Computed values

| crystal | space group | method | remark | formation energy from the elements [eV per atom] |
|---|---|---|---|---|
| ordered Sc0.25Ga0.25Al0.5N | P3m1 | PBEsol | - | -1.25 |
| Zr3RhZn3Ge2 | P-62m | r2SCAN | - | -0.70 |
| Cu2Si | Immm | r2SCAN | - | 0.03 |
| In2SSe2 | C2/m | r2SCAN | - | -0.69 |
| HfSe | P-6m2 | PBEsol | - | -1.28 |
| BaCaLa2O5 | Immm | MACE-MPA-0 (machine-learned potential) | - | -3.17 |
| BeMn3Te4 | P3m1 | AM05 | not the ground state; doubtful: it includes the strain energy of another functional's geometry | 0.07 |
| ordered Mg0.25Hg0.75S0.5Te0.5 | R3m | r2SCAN | - | -0.51 |